compound  symmetry  system  theory  remark  result
hexagonal SmCuSi  No. 194  (0001) face, outermost layer a half layer of Sm, subsurface CuSi  r2SCAN  -  workfunction 1.9 eV
monoclinic Ag2HgSnTe2S2  No. 5  antimony at the tin position (SbSn), growth conditions giving the lowest defect formation energy  r2SCAN+rVV10 with HSE06 band edges  -  formation energy (EF = Eg/2) 0.36 eV
orthorhombic KCa4(BO3)3  No. 40  nitrogen at the oxygen position (NO), crystallographic site 8c, frac. coords. [0.03, 0.4, 0.29]  HSE06  -  trap level Et − Ev (+/0) 0.65 eV; trap depth Ec − Et (+/0) 5.83 eV; trap level Et − Ev (0/-) 2.46 eV; trap depth Ec − Et (0/-) 4.02 eV
trigonal BaSr2As2  No. 164  missing arsenic atom (VAs)  r2SCAN+rVV10 with HSE06 band edges  further charges may be stable  ZPL (e⁻ capture at q = +2) 1.05 eV; E_rel (e⁻ capture at q = +2) 0.27 eV; average phonon energy for electron capture in charge state +2 15 meV; lower limit of the Huang-Rhys parameter for electron capture at q = +2 17.9; classical NMP barrier (e⁻ capture, initial charge state +2) 0.57 eV; peak emission energy Eem for electron capture at charge +2 (if radiative) 0.78 eV
double perovskite Ba2InSbO6  -  (110) face, outermost layer 2 O, subsurface Ba2InSbO2  r2SCAN  -  energy of occupied surface states above the valence band maximum 0.56 eV; tensile surface stress τ averaged over in-plane directions -0.3 N/m
tetragonal KAgO  No. 139  missing oxygen atom (VO)  r2SCAN with HSE06 band edges  further charges may be stable  trap level Et − Ev (+/0) 0.71 eV; trap depth Ec − Et (+/0) 2.23 eV
tetradymite-type Sb2Te2Se  No. 166  (01-18) face, outermost layer Te, subsurface Sb, from the bulk band edges  HSE06  -  E_vac − E_CBM 4.3 eV
orthorhombic Y2CoC  No. 71  -  r2SCAN+rVV10  -  geometric thickness of one layer (without vdW radii) 3.30 Å; bulk interlayer spacing 6.31 Å; shortest interatomic distance between layers 3.87 Å
HoCuS2  Pnma  Cu on Ho's site, in the growth that favours it most  r2SCAN with HSE06 band edges  further charges may be stable  E_form at the VBM (q = -1) 1.71 eV; E_form at the VBM (q = -2) 2.78 eV
TbNi2B2  C2/c  (11-1) surface, ending in Tb over Ni  r2SCAN  -  outward relaxation of surface Tb atoms relative to the slab center -0.12 Å
cubic Sc6Sn2O  No. 225  (111) face, outermost layer Sc3Sn, subsurface Sc3Sn  r2SCAN  -  workfunction 3.7 eV
rhombohedral Sb4Se3  No. 166  (0001) face, outermost layer Se, subsurface Sb and, on the other side, outermost layer Sb, subsurface Sb  r2SCAN+rVV10  -  average surface energy of the two slab faces 0.19 J m⁻²; cleavage energy Ecl 23.9 meV Å⁻²; average of the principal surface stresses (mean of both faces, tension positive) 0.6 N/m
tetragonal RbReO2F4  No. 113  -  r2SCAN+rVV10  -  exfoliation energy 11.1 meV Å⁻²; E_exf 23 meV per atom; depth of the monolayer valence band maximum below the vacuum level 9.24 eV; single-layer electron affinity 5.44 eV
trigonal AgZnScF6  No. 163  (10-12) face, outermost layer 2 F, subsurface 2 F and ZnSc, from the bulk band edges  r2SCAN  -  ionization energy 6.9 eV
3R-CuRhO2  -  missing copper atom (VCu), growth conditions giving the lowest defect formation energy  r2SCAN with HSE06 band edges  further charges may be stable  E_form at the VBM (q = -1) 1.71 eV
Ti2FePtSb2  I-42d  Pt vacancy  r2SCAN with HSE06 band edges  further charges may be stable  number of unpaired electrons (q = 0) 0.00; number of unpaired electrons (q = -2) 2
cubic ordered Hg0.25Cd0.75Te  No. 215  fluorine at the tellurium position (FTe)  HSE06  -  trap level Et − Ev (+/-) 1.01 eV; trap depth Ec − Et (+/-) 0.11 eV
trigonal SrIr2P2  No. 154  (10-11) face, outermost layer a half layer of Ir, subsurface P, Ir and P, from the bulk band edges  HSE06  -  E_vac − E_CBM 3.7 eV
L21 Co2VAl  -  (111) face, outermost layer V, subsurface Co  r2SCAN  -  workfunction 3.4 eV
Gd2Si0.625Ge0.375O5  No. 14  random alloy  r2SCAN  -  average volume per atom 13 Å^3/atom
beta-Ga2O3  C2/m  In on Ga's site next to interstitial O  r2SCAN  -  pairing energy for In(Ga)⁰ + O(i)⁺ ⇌ (In(Ga)-O(i))⁺ (energy cost of separating the pair) -0.03 eV; pairing energy for In(Ga)⁰ + O(i)⁰ ⇌ (In(Ga)-O(i))⁰ (energy cost of separating the pair) 0.00 eV; pairing energy for In(Ga)⁰ + O(i)²⁻ ⇌ (In(Ga)-O(i))²⁻ (energy cost of separating the pair) 0.39 eV
orthorhombic Cd2ZnO3  No. 44  zinc self-interstitial (Zn(i))  r2SCAN with HSE06 band edges  further charges may be stable  trap level Et − Ev (2+/+) 1.22 eV; trap depth Ec − Et (2+/+) 0.04 eV; trap level Et − Ev (+/0) 1.25 eV; trap depth Ec − Et (+/0) 0.01 eV
monoclinic Na2MgSi5O12  No. 13  aluminum at the silicon position (AlSi), Wyckoff 2f, x = 0.5, y = 0.85, z = 0.25  HSE06  further charges may be stable  trap level Et − Ev (0/-) 0.65 eV; trap depth Ec − Et (0/-) 6.35 eV
hexagonal BaFe4O7  No. 176  (10-11) face, outermost layer O, subsurface O and Fe, from the bulk band edges  r2SCAN+U  -  ionization energy 5.4 eV
orthorhombic Y3ScO4Br4  No. 38  -  r2SCAN+rVV10  -  exfoliation energy 17.9 meV Å⁻²; E_exf 43 meV per atom; vacuum level difference between the two sides of the monolayer 0.57 eV; geometric thickness of one layer (without vdW radii) 5.54 Å
Mg4TeSe3  R3m  Al on Mg's site, site 3a at 0 0 0, in the growth that favours it most  r2SCAN+rVV10 with HSE06 band edges  further charges may be stable  formation energy (EF = Eg/2) -0.18 eV
4H-SiC  -  complex of an interstitial nitrogen atom and chlorine at the carbon position (N(i)–Cl(C))  r2SCAN  Cl_C–N_i(+2) is lower with its parts further apart  metastable trap level Et − Ev (2+/+) 1.88 eV
triclinic CuV6O15  No. 2  (001) face, outermost layer a half layer of O, subsurface 2 V, O, O, O, O, O, O, O, O, 2 V, Cu, 2 O, 2 O, 2 O, 2 V and V2O2  r2SCAN  -  workfunction 7.1 eV
Ba2DySbO6  Fm-3m  Dy vacancy  r2SCAN with HSE06 band edges  further charges may be stable  N_unpaired (excluding 4f, q = +1) 2; N_unpaired (excluding 4f, q = -2) 1; N_unpaired (excluding 4f, q = -3) 0.00
BaCu2Se2  Pnma  Gd on Cu's site, site 4c at 0.06 0.25 0.89  r2SCAN with HSE06 band edges  further charges may be stable; 4f levels left out  trap level Et − Ev (2+/+) 1.64 eV; trap depth Ec − Et (2+/+) 0.05 eV; trap level Et − Ev (+/0) 1.68 eV; trap depth Ec − Et (+/0) 0.01 eV
monoclinic HfO2  No. 14  interstitial carbon atom (C(i))  r2SCAN with HSE06 band edges  further charges may be stable  number of unpaired electrons (q = +4) 0.00; number of unpaired electrons (q = +2) 0.00; number of unpaired electrons (q = +1) 1; number of unpaired electrons (q = 0) 0.00
SrNb5Se8  C2/m  (001) surface, ending in Se over Se and Se and, on the other side, ending in Nb over SrSe2  r2SCAN  -  average surface energy of the two slab faces 0.71 J m⁻²; average of the principal surface stresses (mean of both faces, tension positive) 0.2 N/m